Compound	Symmetry	Case	Functional	Remark	Result
carbon (C)	Fd-3m	B_{C}–S_{C}, charge 0, spin 1/2, about Cs symmetry, nucleus: C with 4 C at 1.53 to 1.56 Å, 2.98 Å from the atom with the most spin, mean of 2 alike	r2SCAN on HSE06 geometries	in a test radical the isotropic part was over 25% off the all-electron value	¹³C isotropic hyperfine parameter a_iso 30.3 MHz; ¹³C anisotropic hyperfine parameter b (A∥ = a + 2b) 0.83 MHz
3C-silicon carbide	F-43m	Mg_{Si} defect, 3C polytype, charge 0, spin 1, about C3v symmetry, nucleus: C with 4 Si at 1.88 to 1.89 Å, 2.92 Å from the atom with the most spin, mean of 3 alike	DD-PBE0 on HSE06 geometries	-	¹³C isotropic hyperfine parameter a_iso 3.41 MHz; ¹³C anisotropic hyperfine parameter b (A∥ = a + 2b) 2.14 MHz; spin-up minus spin-down electron count in the atom's Voronoi cell 0.037 electrons